PET-OMat-S (machine-learned potential) predicts that rhombohedral Bi2InTlS4 (R-3m) (periodic 1/1 multilayer) has a volume of 27.2 Å³/atom. r2SCAN meta-GGA gives triclinic Bi4Al2Ga3Sb (P1) a mean distance from Bi to its 4 nearest neighbours of 2.750 Å. r2SCAN meta-GGA gives cubic CoCrTa2 (Fm-3m) a volume of 14.5 Å³/atom. r2SCAN meta-GGA gives triclinic Ni2LiNaO4 (P-1) a net moment of 0.25 μB/atom.